Calculated properties

Compound & Symmetry & System & Functional & Result \\
\hline
CuAl$_{2}$S$_{4}$ & No. 227 & - & r²SCAN+rVV10 & ρ 3.40 g/cm^3; energy above the convex hull of competing phases 38 meV per atom; cohesive energy (E$_{coh}$) 4.39 eV/atom; density of states at the Fermi energy 0.55 per eV per atom \\
ZnSnSbP & Cc & - & G0W0 with spin-orbit coupling & calculated bandgap energy 0.83 eV \\
BaZnIn & No. 62 & - & DFT-r2SCAN & compression modulus 30 GPa \\
Cu$_{2}$SiS$_{3}$ & No. 36 & - & DFT-r2SCAN & ΔE$_{f}$ -0.55 eV/atom \\
Zn$_{3}$Mo$_{2}$O$_{9}$ & No. 11 & - & Boltzmann equation in r²SCAN & mean relative phonon linewidth at 300 K (r2SCAN) 9.5 % \\
MgB$_{2}$C$_{2}$ & No. 58 & - & DFT-HSE06 & calculated bandgap energy 2.24 eV \\
Y$_{3}$Mg$_{2}$CrS$_{8}$ & No. 166 & - & DFT-r2SCAN & maximum magnetic moment on an individual atom 2.86 μ_B; magnetic polarization J 0.00 T; E(lowest non-FM order) − E(FM) -3 meV per magnetic atom \\
Sc$_{3}$Sb$_{2}$Se & No. 71 & - & DFT-PBEsol & ΔE$_{f}$ -1.22 eV/atom \\
Th$_{2}$Cu$_{7}$Al$_{3}$ & No. 10 & - & DFT-r2SCAN & shear modulus 63 GPa; tensile modulus 161 GPa \\
MnPt7Ge2 & I4/mmm & - & phonons alone in PBEsol, with the spins held in order, at 300 K & electronic mean free path ℓ (300 K, phonon scattering only) 8.4 nm; electron-phonon resistivity ρ$_{e}$-ph at T = 300 K 25.94 μΩ cm \\
Zr$_{2}$CSb & No. 194 & (0001)-oriented surface & DFT-r2SCAN & γ$_{surf}$ 1.60 J/m^2 \\
Fe$_{9}$Ir$_{3}$B$_{4}$ & No. 6 & - & DFT-PBEsol & average phonon-limited current spin polarization 56 %; maximum spin polarization of the phonon-limited current over all directions 84 %; magnitude of the mean phonon-limited current spin polarization 56 %; phonon-limited electrical resistivity at 300 K in the lowest-resistivity direction 76.38 μΩ cm \\